1. monoclinic Bi2SbAs5Te6 (Pm): SCAN+rVV10 (remark: doubtful: it relaxed to a cell whose proportions differ from the given one's by over 8%) energy of mixing ΔE_mix (reference states: Bi3As5Te6 and Sb3As5Te6, both in space group Pm) -0.380 meV atom⁻¹
2. BiSb2As5Te6 (Pm): PBEsol+D3(BJ) (remark: doubtful: it includes the strain energy of another functional's geometry) energy of mixing ΔE_mix (reference states: Bi3As5Te6 and Sb3As5Te6, both in space group Pm) 1.985 meV atom⁻¹